{"formula": "bare α-Al2O3(0001)", "case": "recoil ejection of Al from the surface, single recoil event of 16.96 eV, outermost Al knocked outward at 0° to the surface normal, 3 Al-O bonds to the substrate, 1.37 nm² supercell at 0 K", "xc": "r2SCAN molecular dynamics", "greatest force pulling the Al back [eV/Å]": 9.19, "rise of the Al at the greatest force [Å]": 1.16, "angle of its flight from the normal (as the Al comes clear) [degrees]": 0, "kinetic energy of its lateral motion (as the Al comes clear) [eV]": 0.00, "kinetic energy of the slab (as the Al comes clear) [eV]": 0.98, "largest displacement in the slab (as the Al comes clear) [Å]": 0.25}